Computed values

With HSE06 ΔSCF on r²SCAN+rVV10 geometries, we obtain for a C atom (bonded to H and 2 C; the higher in binding energy of 2 such) of gaseous pyridine (molecule in vacuo) a core-level C 1s binding energy (from the vacuum level, calibrated to one measured line) of 291.06 eV and a core-level C 1s binding-energy shift (relative to C bonded to 4 H in gaseous CH4) of 0.22 eV.
With r²SCAN-D4/SMD//B3LYP-D4, we obtain for the aqueous cleavage of the Ge-H bond of GeH(GeH3)2-H (a cluster model of germanium) by OH⁻ (6 further explicit waters, etchant at 1 mol/L, direct path with no adduct) (remark: this method missed its lab check; no saddle was found, so a constrained structure stands in for it) a Gibbs energy of the first transition state relative to the separated reactants (Ge-O forms and Ge-H breaks, 25 °C) of 119.5 kJ/mol.
With HISS, we obtain for a C3≡Si• dangling bond near the SiO2/4H-SiC(11-20) interface (0.8 Å from interface 2, 4H-SiC side) (remark: one site in one model; the same calculation in HSE06 failed its lab check) an effective correlation energy U (charge 0) of 1.45 eV.
With HSE06, we obtain for a native oxygen interstitial in tetragonal rutile tin(IV) oxide (lowest-energy structure taken separately for each charge) (remark: not checked against measurements) a lowest principal value of the elastic dipole (positive if it expands the crystal) (charge +2, Fermi level at the valence band top) of 6.6 eV, a middle principal value of the elastic dipole (positive if it expands the crystal) (charge +2, Fermi level at the valence band top) of 10.8 eV and a highest principal value of the elastic dipole (positive if it expands the crystal) (charge +2, Fermi level at the valence band top) of 13.8 eV.
With harmonic transition-state theory on r²SCAN+rVV10//rev-vdW-DF2, we obtain for Si2H6* → SiH3SiH2* + H* on Mo(110) precovered with 8.9 Cl/nm² (1.12 nm² of surface per periodic cell) (remark: the same calculation in rev-vdW-DF2 missed its lab check on clean surfaces' barriers; the layer rearranges into a higher form than its reference, and a lower one may exist; an adsorbed state may be short-lived; the barrier may be far too high, as the top wasn't joined to the reactant; getting through the layer probably has a higher barrier; no saddle, as the path falls straight to the products) a log10 of the backward rate constant in s⁻¹ (300 °C, per site at unit coverages) of 8.5.
With r²SCAN+rVV10, we obtain for Zn/Si co-substituted wurtzite AlN with cation-site fractions of 16.7% Zn and 16.7% Si ((0001) film, biaxial strain ε = +1%, one Al32Zn8Si8N48 quasirandom cell, no domain walls) (remark: this method missed its lab check) a piezoelectric constant d33,f of a clamped film (along its normal) of 3.76 pm/V.
Calculations on the reaction Ru(PhEt)(Et-chd) → Ru(PhEt)* + Et-chd* (Ru(PhEt)(Et-chd) = (1-ethyl-1,4-cyclohexadiene)(ethylbenzene)ruthenium) at a full inhibitor layer of trimethoxy(propyl)silane (bound by Si(nPr)(OMe)3 → SiC5H13O2* + CH3O*; 1.7 per nm²), less one molecule per cell, on clean TiN(100) surface (cell footprint 1.78 nm²) with r²SCAN+rVV10 (remark: not checked against measurements) yield a reaction energy (from the separated reactants to the adsorbed products) of -1.91 eV.
With HSE06 on r²SCAN geometries, we obtain for the single Shockley stacking fault (1SSF) (4,2) on the (0001) plane of SiC (carborundum) in P63mc (6H polytype, Zhdanov notation read towards the Si face, fault repeat distance 45 Å) (remark: a shift away from the gap comes only from the repetition) a calculated band gap narrowing of 0.199 eV, a valence band edge relative to the perfect crystal's of -0.005 eV and a conduction band edge relative to the perfect crystal's of -0.203 eV.
Calculations on gaseous Ni(MeCp)⁺ (triplet, cation of: (methylcyclopentadienyl)nickel) with ωB97X-D3(BJ) (remark: a ground state's spin is unsure) yield a shortest Ni-C distance (center to ligand) of 2.134 Å and a longest Ni-C distance (center to ligand) of 2.165 Å.
Calculations on the gas-phase reaction AlH2Et → AlH2 + Et with a collision-limit estimate on PBE0-D3(BJ) (remark: not checked against measurements) yield a log10 of an upper bound on the high-pressure rate constant in s⁻¹ (200 °C) of -14.8, a log10 of an upper bound on the high-pressure rate constant in s⁻¹ (300 °C) of -9.0 and a log10 of an upper bound on the high-pressure rate constant in s⁻¹ (400 °C) of -4.9.
Calculations on the reaction TiCpCl* → Ti(Cp)* + Cl* on Si-terminated C49-TiSi2(021) (axes a < c < b) with RPBE//rev-vdW-DF2 (remark: the surface itself rearranges; the saddle has no imaginary mode on a rigid slab; the barrier may be far too high, as the path may not begin at the reactant's lowest pose) yield an activation barrier from the adsorbed reactant of 0.49 eV.
With PBEsol, we obtain for HfO2, polar orthorhombic phase (Pca21) (single-domain (011) epitaxial film at +1% in-plane biaxial strain, 1 ∥ long axis, 3 ∥ polarization defined relative to the fluorite phase) (remark: not checked against measurements) a piezoelectric constant e33 of -1.42 C/m², a piezoelectric constant e31 of -2.01 C/m², a piezoelectric constant e32 of -1.55 C/m², a piezoelectric constant e15 of -0.36 C/m² and a piezoelectric constant e24 of 0.63 C/m².
With r²SCAN+rVV10//rev-vdW-DF2, we obtain for the reaction TaH3Cp2* + H* → TaH2Cp2* + H2* on Si-terminated TaSi2(10-12) (remark: the same calculation in rev-vdW-DF2 missed its lab check) an activation barrier from the separately adsorbed reactants of 1.07 eV.
With HSE06, we obtain for La-substituted polar orthorhombic HfO2 with La on 6.25% of cation sites and 1.56% of the O sites vacant to compensate it (fully relaxed, single Hf30La2O63 SQS) (remark: not checked against measurements) a calculated band gap (counting any defect levels) of 5.1 eV.
Calculations on the β-Si3N4 (10-10) facet taken from the bare state to a loading of 6.8 adsorbed HF per nm² (simulation cell with a 1.32 nm² cross-section parallel to the surface) with HSE06//r²SCAN+rVV10 (remark: a rebuilt layer, which a real surface needn't reach) yield a highest occupied level of the slab's upper half (relative to vacuum) of -6.93 eV and a lowest unoccupied level of the slab's upper half (relative to vacuum) of -1.14 eV.
With r²SCAN-D4/SMD//B3LYP-D4, we obtain for Si–O bond cleavage by aqueous F⁻ in the low-k organosilicate cluster model Si(CH3)2(OH)-OSi(OH)3 (with 3 extra water molecules treated explicitly, 1 mol L⁻¹ etchant, direct pathway involving no adduct) (remark: this method missed its lab check) a Gibbs energy of the reactant complex relative to the separated reactants (25 °C) of -7.4 kJ/mol, a Gibbs energy of the transition state relative to the separated reactants (Si-F forms and Si-O breaks, 25 °C) of 98.0 kJ/mol and a Gibbs energy of the product complex relative to the separated reactants (25 °C) of 17.2 kJ/mol.
Calculations on interstitial F in a-InGaZnO4 at a reduced density of 5.53 g/cm³ (E_F − E_CBM = 0, Δμ = 0 with respect to ½F2) with HSE06 (remark: a learned potential made the glass; not checked against measurements) yield a standard deviation over sites of the formation energy (charge -1) of 0.29 eV.
With rev-vdW-DF2, we obtain for a coherently strained V film on fcc-Co(100) (remark: the same calculation in r2SCAN+rVV10 missed its lab check on wetting; the program warned about an electronic state) a binding energy per atom of the first monolayer against free atoms (positive if bound) of 5.47 eV.
Calculations on substitutional N on the O site in amorphous In-Ga-O (In:Ga = 3:1) (O site originally coordinated by Ga (2.01 Å) and three In (2.07, 2.08 and 2.28 Å)) with HSE06 (relaxed in HSE06) (remark: a learned potential made the glass; not checked against measurements, and a related check on crystals missed; one site in one model) yield an effective correlation energy U of -0.67 eV.
With r²SCAN+rVV10, we obtain for the reaction SnH4(g) → SnH3* + H* (dissociative adsorption) at two bonded surface atoms (bare Si and bare Si) on otherwise H-terminated Si(110) (cell cross-section 1.25 nm² parallel to the surface) (remark: this method missed its lab check on barriers) an activation barrier (from the adsorbed state) of 0.09 eV, a transition-state energy (relative to the separated reactants) of -0.52 eV and a reverse barrier of 2.18 eV.
Calculations on aluminum substituted on the hafnium site at the 180° domain wall on (110) in ferroelectric Pca2_1 HfO2 (with the tetragonal pattern reversed and the polar layers in register, charge -1, defect at (0, 0, 0) of the non-polar parent's cell, one defect per 73 Å² of wall) with r²SCAN+rVV10 yield a shortest bond of Al (at its best place at the wall) of 1.85 Å, a Bader charge of Al (at its best place at the wall) of 2.59 e, a shortest bond of Al (in its preferred domain) of 1.89 Å and a Bader charge of Al (in its preferred domain) of 2.59 e.
Calculations on wurtzite AlN alloyed with Y at 8.33% of the cation sites ((0001) film, biaxial strain ε = 0%, one Al44Y4N48 quasirandom cell, no domain walls) with r²SCAN+rVV10 yield a clamped-ion piezoelectric constant e33 of -0.46 C/m², an internal-strain part of the piezoelectric constant e33 of 2.17 C/m² and a clamped-ion elastic constant C33 of 437 GPa.
Calculations on Sm-substituted polar orthorhombic ZrO2 with Sm on 6.25% of cation sites and 1.56% of the O sites vacant to compensate it (fully relaxed, single Zr30Sm2O63 SQS) with HSE06 (remark: not checked against measurements; 4f levels left out) yield a calculated band gap (counting any defect levels) of 4.9 eV.
With DLPNO-CCSD(T)/CBS//B3LYP-D4 plus ωB97M-V/SMD solvation, we obtain for Si-Cl bond breaking in SiCl(OH)2-Cl (etch species: OH⁻, solvent: water) (3 added explicit waters, c(etchant) = 1 mol/L, associative path instead of the lowest path located) (remark: this method missed its lab check) a Gibbs energy barrier at 25 °C (largest rise from the reactants or any minimum reached first) of 56.3 kJ/mol.